r²SCAN+SOC gives a neutral tungsten vacancy in WMo2CrN4 in P-6m2 (32-atom cell, from the pure elements) a formation energy of 1.01 eV.

r2SCAN predicts that neutral nitrogen on the silver site in Mn3AgN in P-4m2 (30-atom cell, from the pure elements) has a formation energy of 0.75 eV.

SCAN+rVV10 gives neutral selenium on the gallium site in a sheet of Ni5GaSe2 (32-atom cell, from the pure elements) (remark: doubtful: it includes the strain energy of another functional's geometry) a formation energy of 2.03 eV.

HSE06 predicts that a neutral native oxygen interstitial in HCrO2 in Cc (32-atom cell, from the pure elements) (remark: doubtful: it includes the strain energy of another functional's geometry) has a formation energy of 3.34 eV.